Calculated properties

At the ωB97M-V/SMD//B3LYP-D4 level, the aqueous Ti(OH)3-OTi(OH)3 + HBr reaction (Ti–O cleavage, TiO2 cluster model) (3 further explicit waters, etchant at 1 mol/L, its parts already together, a path on which the metal first binds the new group) (remark: this method missed its lab check; the metal has fewer neighbors than in many solids, so may react far more easily than its film; the metal may hold too few waters; ωB97M-V's barriers on metals are below measured ones; forms with a further bridge, which can be much lower, were left out) shows a Gibbs free energy barrier at 25 °C (largest rise from the reactants or any preceding minimum) of 54.9 kJ mol⁻¹ and a log10 of the reaction rate per bond in 1/s from the Eyring equation at 25 °C with the preassociated etchant complex at 1 M of 3.2.